First-principles data

With PBEsol, we obtain for MgMn2SSe2 in Imm2 (remark: not the ground state) a magnetic moment per atom of 1.67 μ_B/atom.
With SOGGA, we obtain for Cs₂CrClBr₅ in I4mm (+1.2% biaxial strain in the (001) plane) a magnetic moment per atom of 0.23 μ_B/atom.
With PBEsol, we obtain for Cu₂InO₄ in I4₁/a a magnetic moment per atom of 0.04 μ_B/atom.
Calculations on KRbMnF5 in Pmmm with CAM-B3LYP yield a magnetic moment per atom of 0.50 μ_B/atom.